LiMnSiO$_{4}$ (space group P2$_{1}$2$_{1}$2$_{1}$) | r²SCAN | maximum local moment m$_{max}$: 3.23 μ_B | saturation magnetisation μ_0M_s: 0.00 T | energy of the lowest non-ferromagnetic order relative to the ferromagnetic state: -22 meV per magnetic atom